First-principles data

1T-PtS2 (P-3m1), -1.2% biaxial strain in the (0001) plane | rev-vdW-DF2 | energy relative to the unstrained cell: 3.406 meV/atom | mean in-plane stress, positive in tension: -2.498 GPa
Ag-Cu-Sn compound Ag₁₁CuSn₄ (Pmm2, no. 25), +1.2% (001) biaxial strain | PBE (remark: doubtful) | energy relative to the unstrained cell: 1.642 meV/atom
wurtzite ZnO (P6₃mc, no. 186), +0.75% (0001) biaxial strain | PBE+D3(BJ) | energy relative to the unstrained cell: 0.750 meV/atom | mean in-plane stress, positive in tension: 1.520 GPa
Ga (Cmce), +2.4% uniaxial strain along [010], other dimensions held | PBEsol (remark: doubtful) | energy relative to the unstrained cell: 4.324 meV/atom
Heusler MgNi₂In, -0.75% (001) biaxial strain | PBEsol (remark: doubtful: it includes the strain energy of another functional's geometry) | energy relative to the unstrained cell: -1.329 meV/atom
lithium cobalt chloride Li₂CoCl₄ (Cmmm, no. 65), -1.5% (001) biaxial strain | MACE-MPA-0 (machine-learned potential) | energy relative to the unstrained cell: 1.673 meV/atom | mean in-plane stress, positive in tension: -0.938 GPa
layered hexagonal AlN (P63/mmc), +1.2% uniaxial strain along [0001] | MACE-MPA-0+D3(BJ) (machine-learned potential) | energy relative to the unstrained cell: 0.971 meV/atom | uniaxial stress, positive in tension: 2.639 GPa
cobalt chromium oxide CoCrO₄ (Pnma, no. 62), +4.5% [001]/[100] shear strain | revTPSS (remark: doubtful) | energy relative to the unstrained cell: 3.643 meV/atom | shear stress: 2.410 GPa
cesium niobium aluminum carbide Cs₃NbAl₂C₃ (P6̄2m, no. 189), +4.5% [11̄00]/[112̄0] shear strain | SevenNet-l3i5 (machine-learned potential) | energy relative to the unstrained cell: 4.777 meV/atom | shear stress: 1.510 GPa
Ga₃As₂Sb (Imm2, no. 44), -3% (100) biaxial strain | MACE-MPA-0+D3(BJ) (machine-learned potential) | energy relative to the unstrained cell: 17.76 meV/atom | mean in-plane stress, positive in tension: -3.950 GPa
Cs5RbBr6 (P2/m), -2.4% uniaxial strain along [100], other dimensions held | PET-OMAD-S+D3(BJ) (machine-learned potential) | energy relative to the unstrained cell: 2.341 meV/atom | uniaxial stress, positive in tension: -0.932 GPa
NiPt (P2), +1.6% uniaxial strain along [001] | MEAM (force field) | energy relative to the unstrained cell: 2.198 meV/atom | uniaxial stress, positive in tension: 3.338 GPa
Ag-Cu compound AgCu₄ (C2/m, no. 12), -1% (100) biaxial strain | MACE-MPA-0 (machine-learned potential) | energy relative to the unstrained cell: 1.077 meV/atom | mean in-plane stress, positive in tension: -1.341 GPa
CsAuBr2Cl (Cm), +1.12% shear strain between [100] and [010] | MACE-MPA-0 (machine-learned potential) | energy relative to the unstrained cell: 0.017 meV/atom | shear stress: 0.020 GPa
Zr2Fe3Ge (P63/mmc), +1% uniaxial strain along [0001] | SevenNet-0 (machine-learned potential) | energy relative to the unstrained cell: 0.736 meV/atom | uniaxial stress, positive in tension: 1.567 GPa
w-BN, uniaxial strain ∥ [11̄00]: +2% | PBEsol | energy relative to the unstrained cell: 6.654 meV/atom | uniaxial stress, positive in tension: 17.77 GPa
scandium indium aluminum oxide ScInAl₂O₆ (P3̄m1, no. 164), uniaxial strain ∥ [112̄0]: +1% | PBEsol | energy relative to the unstrained cell: 0.661 meV/atom | uniaxial stress, positive in tension: 2.120 GPa
Ag-Zn-Sn compound Ag₆ZnSn (Pmm2, no. 25), +1.2% (100) biaxial strain | PET-OMAD-S (machine-learned potential) | energy relative to the unstrained cell: 2.150 meV/atom | mean in-plane stress, positive in tension: 1.659 GPa
MgSn5O6 (P4mm), +2.4% biaxial strain in the (001) plane, other dimensions held | PBE+D3(BJ) (remark: doubtful) | energy relative to the unstrained cell: 10.06 meV/atom
CoNiSi4 (R-3m), +3% uniaxial strain along [0001] | GFN1-xTB (tight binding) | energy relative to the unstrained cell: 4.728 meV/atom | uniaxial stress, positive in tension: 3.048 GPa
CuHFCl (R3m, no. 160), -1% (0001) biaxial strain | PET-MAD-S 1.6+D3(BJ) (machine-learned potential) | energy relative to the unstrained cell: 1.079 meV/atom | mean in-plane stress, positive in tension: -0.993 GPa
2H-SiGe, +2% (0001) biaxial strain | PET-OMat-S (machine-learned potential) | energy relative to the unstrained cell: 9.558 meV/atom | mean in-plane stress, positive in tension: 3.352 GPa
lead zirconium tin oxide Pb₂ZrSnO₆ (R3m, no. 160), -1.6% (0001) biaxial strain | MACE-MPA-0 (machine-learned potential) | energy relative to the unstrained cell: 6.050 meV/atom | mean in-plane stress, positive in tension: -4.154 GPa
Mo-Co compound MoCo (R3̄m, no. 166), +1.5% biaxial strain in (0001), no Poisson relaxation | EAM (force field) | energy relative to the unstrained cell: 5.263 meV/atom | mean in-plane stress, positive in tension: 3.841 GPa
L12 TaCo₃ (Pm3̄m, no. 221), -0.75% (110) biaxial strain | EAM (force field) | energy relative to the unstrained cell: 1.628 meV/atom | mean in-plane stress, positive in tension: -2.827 GPa
ZnCdSeTe (P3m1, no. 156), -1% (112̄0) biaxial strain | PET-OMAD-S (machine-learned potential) | energy relative to the unstrained cell: 1.343 meV/atom | mean in-plane stress, positive in tension: -0.769 GPa
lithium bromide LiBr (P6₃/mmc, no. 194), -1% (101̄0) biaxial strain | PBE | energy relative to the unstrained cell: 0.789 meV/atom | mean in-plane stress, positive in tension: -0.563 GPa
rhombohedral BaTiO₃, +3% (0001) biaxial strain | WC | energy relative to the unstrained cell: 20.63 meV/atom | mean in-plane stress, positive in tension: 8.343 GPa
Ga₃Al₃P₄As₂ (Pmm2, no. 25), uniaxial strain ∥ [010]: +2% | PBEsol | energy relative to the unstrained cell: 3.088 meV/atom | uniaxial stress, positive in tension: 2.306 GPa
WMo2Si6 (C222), -1.6% uniaxial strain along [010] | PBEsol | energy relative to the unstrained cell: 4.591 meV/atom | uniaxial stress, positive in tension: -6.922 GPa
Ge3Si7 (R3m), +1.6% biaxial strain in the (010) plane | PET-OMAD-S (machine-learned potential) | energy relative to the unstrained cell: 5.628 meV/atom | mean in-plane stress, positive in tension: 2.654 GPa
Ti2TaC2Si (P63mc), +0.75% biaxial strain in the (0001) plane | PBE (remark: doubtful) | energy relative to the unstrained cell: 1.425 meV/atom